* ordered LaIn0.25Ga0.75O3 (#2): rMS-RPBEl (remark: doubtful: it includes the strain energy of another functional's geometry) ΔEf -2.49 eV atom⁻¹
* C4H12Br4CuN2 (#15): r2SCAN+D3(BJ) softest optical mode frequency at q = 0 (negative if unstable) 27.23 cm⁻¹